[HSE06] GeO4Sn (Cmmm, No. 65), SL with (m, n) = (1, 1): Ge–neighbour distance averaged over the 6 closest atoms = 1.914 Å